Calculated properties

Re4Fe7RhSi4 [P-43m]
functional: r2SCAN
min. optical phonon freq. at Γ (imag. as negative): 53.93 cm⁻¹

Gd2NiO5Sr [Immm]
functional: PET-OMat-S (machine-learned potential)
min. optical phonon freq. at Γ (imag. as negative): -70.39 cm⁻¹

CaO6TeZr [P312]
functional: PBEsol
min. optical phonon freq. at Γ (imag. as negative): 77.46 cm⁻¹
⟨ε∞⟩: 3.867
zero-frequency electronic refractive index (directional average): 1.966
optical birefringence (extraordinary minus ordinary): -0.285

Cd5HgS5Te [P3m1]
functional: r2SCAN
min. optical phonon freq. at Γ (imag. as negative): 18.61 cm⁻¹

Co2RuTa [P4/mmm], [100] axis strained by +2.4%, remaining dimensions unchanged
functional: r2SCAN
min. optical phonon freq. at Γ (imag. as negative): 139.4 cm⁻¹

IrOSr6 [P-31m]
functional: PBEsol
min. optical phonon freq. at Γ (imag. as negative): 42.12 cm⁻¹

CdO6Ta2 [C2/m]
functional: MACE-MPA-0 (machine-learned potential)
min. optical phonon freq. at Γ (imag. as negative): 80.96 cm⁻¹

AlCoPt [Pnma]
functional: r2SCAN
remark: doubtful
min. optical phonon freq. at Γ (imag. as negative): -147.8 cm⁻¹

Tl2GeI4 [I4/mmm]
functional: PBEsol
min. optical phonon freq. at Γ (imag. as negative): -26.91 cm⁻¹

Nb4Pd3PtSi8 [I-42m]
functional: PET-OMat-S (machine-learned potential)
min. optical phonon freq. at Γ (imag. as negative): 49.82 cm⁻¹

CrFe6Ge6 [P6/mmm]
functional: PET-OMat-S (machine-learned potential)
min. optical phonon freq. at Γ (imag. as negative): 90.57 cm⁻¹

La3Si2 [P4/mbm], on the lattice of Pu3Si2
functional: PBEsol
min. optical phonon freq. at Γ (imag. as negative): -81.59 cm⁻¹